First-principles data

Mg2SnBi (P1) / r²SCAN+rVV10 / N(E$_F$) with SOC 0.07 per eV per atom
AgSb4Se7 (P-3m1) / r²SCAN+rVV10 / N(E$_F$) with SOC 0.30 per eV per atom
Mn$_2$PdPt (No. 139) / r2SCAN / N(E$_F$) with SOC 0.11 per eV per atom
Y$_5$Bi$_2$Sb$_2$ (No. 64) / r²SCAN+rVV10 / N(E$_F$) with SOC 0.49 per eV per atom
Ta$_5$Nb$_5$W$_2$ (No. 12) / r2SCAN / N(E$_F$) with SOC 1.08 per eV per atom / E$_{coh}$ with spin-orbit coupling 7.08 eV atom⁻¹
Y$_3$Au$_4$In$_7$ (No. 12) / r2SCAN / N(E$_F$) with SOC 0.31 per eV per atom
Ti$_2$WGa (No. 123) / r2SCAN / N(E$_F$) with SOC 0.57 per eV per atom
Pd$_2$AuGa (No. 69) / r2SCAN / N(E$_F$) with SOC 0.14 per eV per atom